DFT results

zinc-blende SiC, substitutional B on the C site paired with substitutional P on the Si site, 3C polytype, charge 0, C3v symmetry by r²SCAN -> ⟨d(P–C)⟩ over 3 C neighbors of the defect P 1.841 Å, d(B–P) at the defect 1.847 Å, net spin magnetic moment 0 μ_B